Computed values

Si2N• center near the Si3N4/Si(001) interface, 1.6 Å into the amorphous Si3N4 from interface 2, total charge +1, reaction: N-H → bare N + H in a nearby bond by r2SCAN + transition-state theory with a kT/h prefactor (remark: one path at one site in one model; the atom ends bonded to another, not bare; a carrier stays in the bands, so the reacting atoms have another charge; not checked against measurements) => log10 of the ZPE-corrected reverse rate constant in s⁻¹ at 125 °C 1.0, log10 of the ZPE-corrected reverse rate constant in s⁻¹ at 400 °C 6.1